DFT results

When the Sc_Hf-W_Hf complex in monoclinic hafnium(IV) oxide (charge 0, spin 1/2, about C1 symmetry, nucleus: Sc with 7 O at 2.05 to 2.31 Å, part of the defect, 3.26 Å from the atom with the most spin) is calculated with r²SCAN on HSE06 geometries (remark: not checked against measurements), the quadrupole coupling eQVzz/h of ⁴⁵Sc is -13.1 MHz.
When the Sc_Al-V_N complex in wurtzite aluminium nitride [P63mc] (charge -1, spin 1, about Cs symmetry, nucleus: Sc with 3 N at 2.11 to 2.16 Å, part of the defect and with the most spin) is calculated with DD-PBE0 on HSE06 geometries (remark: not checked against measurements), the quadrupole coupling eQVzz/h of ⁴⁵Sc is 12.5 MHz.
We ran HSE06 on the Sc_Si-O_i complex in 4H-carborundum (4H polytype, charge +1, spin 1, on the quasi-cubic site of Si, about C1 symmetry, nucleus: Sc with 1 O at 2.03 Å and 5 C at 2.08 to 2.63 Å, part of the defect, 2.48 Å from the atom with the most spin) (remark: not checked against measurements; the ground state is unsure) and found that its quadrupole coupling eQVzz/h of ⁴⁵Sc is 31.3 MHz and its field-gradient asymmetry η is 0.61.
When the Sc_Mg-H_i complex in periclase (magnesium monoxide) (charge +1, spin 1/2, about C3v symmetry, nucleus: Sc with 1 H at 1.93 Å and 6 O at 2.11 to 2.13 Å, part of the defect, 1.93 Å from the atom with the most spin) is calculated with PBEsol on HSE06 geometries (remark: not checked against measurements; this charge is never the stable one), the quadrupole coupling eQVzz/h of ⁴⁵Sc is 5.24 MHz.